Simulation summary

## Ti3Si (space group P4_2/n), at 300 K
r²SCAN results
remark: metallic, and in good metals electrons carry most of the heat; the lattice part leaves out scattering by electrons, so may be too high
a-axis phonon thermal conductivity κph: 7.7 W m-1 K-1
LTC along the b-axis: 7.7 W m-1 K-1
lattice thermal conductivity κl in the c direction: 10 W m-1 K-1